DFT results

formula & space group & system & theory & remark & result \\
\hline
Rb2MnO4 & Pnma & (001) surface & r²SCAN & on (001), nearest to O & r2SCAN H$_2$* dissociation barrier 0.82 eV; r2SCAN H$_2$(g) dissociative chemisorption barrier 0.758 eV; E$_{TS}$ for H$_2$ dissociation in r2SCAN 0.76 eV \\
Br3 Fe1 La3 & P2$_1$/m, #11 & (0 0 1) slab & r²SCAN & on (001), next to Fe and La & r2SCAN H$_2$* dissociation barrier 0.63 eV; r2SCAN H$_2$(g) dissociative chemisorption barrier 0.564 eV; r2SCAN dissociative adsorption energy of H$_2$ (adjacent fragments) -1.35 eV; E$_{TS}$ for H$_2$ dissociation in r2SCAN 0.56 eV \\
Mo2 O12 Y5 & C2/m, #12 & (1 1 $\bar{2}$) slab & r²SCAN & on (11−2), next to O and Y & r2SCAN H$_2$* dissociation barrier 0.57 eV; r2SCAN H$_2$(g) dissociative chemisorption barrier 0.43 eV; r2SCAN dissociative adsorption energy of H$_2$ (adjacent fragments) 0.31 eV; E$_{TS}$ for H$_2$ dissociation in r2SCAN 0.43 eV \\
As1 S2 Sc4 & Cmcm, #63 & (1 3 0) slab & r²SCAN & on (130), next to Sc & r2SCAN H$_2$* dissociation barrier 0.00 eV; r2SCAN dissociative adsorption energy of H$_2$ (adjacent fragments) -1.30 eV; E$_{TS}$ for H$_2$ dissociation in r2SCAN -0.30 eV \\
Cu3Ir4O12 & Im-3 & (310) surface & r²SCAN & on the second side of (310), next to Cu and O & r2SCAN H$_2$* dissociation barrier 0.42 eV; r2SCAN dissociative adsorption energy of H$_2$ (adjacent fragments) -0.84 eV; E$_{TS}$ for H$_2$ dissociation in r2SCAN -0.05 eV \\
Cu2 O8 Sr5 & I4/mmm, #139 & (1 0 0) slab & r²SCAN & on (100), next to O and Sr & r2SCAN H$_2$* dissociation barrier 0.16 eV; E$_{TS}$ for H$_2$ dissociation in r2SCAN -0.04 eV; r2SCAN dissociative adsorption energy of H$_2$ (adjacent fragments) -2.01 eV \\
Al1 Ba2 Cu2 & R$\bar{3}$m, #166 & (0001) slab & r²SCAN & on (0001), next to Ba & r2SCAN H$_2$* dissociation barrier 0.12 eV; r2SCAN H$_2$(g) dissociative chemisorption barrier 0.05 eV; r2SCAN dissociative adsorption energy of H$_2$ (adjacent fragments) -1.28 eV; E$_{TS}$ for H$_2$ dissociation in r2SCAN 0.05 eV \\
monoclinic ZnAs$_2$ & - & (1 0 0) slab & r²SCAN & on (100), next to As and Zn & r2SCAN H$_2$* dissociation barrier 1.10 eV; r2SCAN H$_2$(g) dissociative chemisorption barrier 1.042 eV; r2SCAN dissociative adsorption energy of H$_2$ (adjacent fragments) 0.42 eV; E$_{TS}$ for H$_2$ dissociation in r2SCAN 1.04 eV \\
GdVO4 & I41/amd & (100) surface & r²SCAN & on (100), next to Gd and O & r2SCAN H$_2$* dissociation barrier 1.73 eV; r2SCAN H$_2$(g) dissociative chemisorption barrier 1.591 eV; E$_{TS}$ for H$_2$ dissociation in r2SCAN 1.59 eV \\
Ca1 Mg2 Sb2 & P$\bar{3}$m1, #164 & (10$\bar{1}$1) slab & r²SCAN & on (10−11), next to Mg and Sb & r2SCAN H$_2$* dissociation barrier 1.29 eV; r2SCAN H$_2$(g) dissociative chemisorption barrier 1.195 eV; r2SCAN dissociative adsorption energy of H$_2$ (adjacent fragments) 1.19 eV; E$_{TS}$ for H$_2$ dissociation in r2SCAN 1.20 eV \\
Mn1 Si2 Zr1 & Immm, #71 & (1 0 1) slab & r²SCAN & on (101), nearest to Mn & r2SCAN H$_2$* dissociation barrier 0.01 eV; r2SCAN dissociative adsorption energy of H$_2$ (adjacent fragments) -1.36 eV; E$_{TS}$ for H$_2$ dissociation in r2SCAN -0.24 eV \\
Ag2 Cd1 S3 Si1 Te1 & Cm, #8 & (0 1 0) slab & r²SCAN & on (010), next to Cd and S & r2SCAN H$_2$* dissociation barrier 0.85 eV; r2SCAN H$_2$(g) dissociative chemisorption barrier 0.775 eV \\
Sb1 Ta3 & Pm$\bar{3}$n, #223 & (2 1 1) slab & r²SCAN & on (211), nearest to Ta & r2SCAN H$_2$* dissociation barrier 0.05 eV; r2SCAN dissociative adsorption energy of H$_2$ (adjacent fragments) -1.34 eV; E$_{TS}$ for H$_2$ dissociation in r2SCAN -0.45 eV \\
C2 Nb1 Sc1 & R$\bar{3}$m, #166 & (10$\bar{1}$4) slab & r²SCAN & on (10−14), next to C and Sc & r2SCAN H$_2$* dissociation barrier 0.66 eV; r2SCAN H$_2$(g) dissociative chemisorption barrier 0.523 eV; E$_{TS}$ for H$_2$ dissociation in r2SCAN 0.52 eV \\
La2 Rh2 Zn15 & R$\bar{3}$m, #166 & (10$\bar{1}$1) slab & r²SCAN & on (10−11), next to La and Zn & r2SCAN H$_2$* dissociation barrier 0.50 eV; r2SCAN H$_2$(g) dissociative chemisorption barrier 0.39 eV; r2SCAN dissociative adsorption energy of H$_2$ (adjacent fragments) -0.47 eV; E$_{TS}$ for H$_2$ dissociation in r2SCAN 0.39 eV \\
ordered ZnGe$_{0.5}$Si$_{0.5}$P$_2$ & I$\bar{4}$, #82 & (1 0 0) slab & r²SCAN & on (100), nearest to Zn & r2SCAN H$_2$* dissociation barrier 0.49 eV; r2SCAN H$_2$(g) dissociative chemisorption barrier 0.443 eV; E$_{TS}$ for H$_2$ dissociation in r2SCAN 0.44 eV \\